DFT results

Q: What does HSE06 on r2SCAN geometries give for an In atom (neighbours O at 2.05, 2.11, 2.16, 2.18, 2.24 and 2.36 Å; nearest metal Zn at 2.98 Å; 4.3 Å from the defect) at interstitial H (charge 0; as H on metal; nearest metals Zn at 1.8 Å, Zn at 1.8 Å, Zn at 3.4 Å, Zn at 3.4 Å and Ga at 3.5 Å) in a-InGaZnO4 (low density, 5.53 g/cc) (remark: a learned potential made the glass; this method's Ga and In couplings were 30 to 70% too small in two measured radicals; the isotropic part lacks core polarization; this form is never the stable one in HSE06)?
A: The Fermi contact term for ¹¹⁵In is -19.8 MHz, the smallest-magnitude principal value of the ¹¹⁵In hyperfine tensor is -17.1 MHz, the middle eigenvalue of the In-115 hyperfine matrix (ordered by magnitude) is -21.0 MHz and the principal value of A(¹¹⁵In) with the largest magnitude is -21.2 MHz.